Q: What does DFT (r2SCAN) give for Cu3VSe4 (space group Fmm2)?
A: The volumetric mass density is 5.50 g/cc, the decomposition energy (negative if stable) is 70 meV per atom and the cohesive energy E<sub>c</sub> is 3.82 eV per atom.

Q: What does r²SCAN+rVV10 give for Ba3Ag4Bi4 (space group Immm)?
A: The volumetric mass density is 8.55 g/cc, the decomposition energy (negative if stable) is 17 meV per atom, the cohesive energy E<sub>c</sub> is 3.32 eV per atom and the density of states at the Fermi level is 0.16 per eV per atom.

Task: estimate the DFT (r2SCAN) result for tetragonal Sr<sub>5</sub>Mg<sub>21</sub>Ge<sub>15</sub> (space group P4/m).
Answer: volumetric mass density 3.66 g/cc, decomposition energy (negative if stable) 36 meV per atom, cohesive energy E<sub>c</sub> 2.94 eV per atom and density of states at the Fermi level 0.05 per eV per atom

Task: estimate the DFT (r2SCAN) result for AgZrS2 (space group R3m) (no spin).
Answer: volumetric mass density 5.34 g/cc, cohesive energy E<sub>c</sub> 4.79 eV per atom and density of states at the Fermi level 0.437 per eV per atom

Task: estimate the r²SCAN+rVV10 result for orthorhombic ZrBi<sub>2</sub> (space group Pnnm).
Answer: volumetric mass density 10.47 g/cc, decomposition energy (negative if stable) -29 meV per atom, cohesive energy E<sub>c</sub> 4.05 eV per atom and density of states at the Fermi level 0.21 per eV per atom

Task: estimate the DFT (r2SCAN) result for Hf5Nb13Sn8C12 (space group P2/m) (no spin).
Answer: volumetric mass density 9.18 g/cc, cohesive energy E<sub>c</sub> 6.71 eV per atom and density of states at the Fermi level 0.439 per eV per atom

Q: What does r²SCAN+U give for Ca5V3O13 (space group P-3) (no spin)?
A: The volumetric mass density is 3.27 g/cc.

Task: estimate the DFT (r2SCAN) result for monoclinic Fe<sub>4</sub>Ir<sub>3</sub>Al (space group P2<sub>1</sub>/m).
Answer: volumetric mass density 13.07 g/cc, decomposition energy (negative if stable) 16 meV per atom, cohesive energy E<sub>c</sub> 5.83 eV per atom and density of states at the Fermi level 0.21 per eV per atom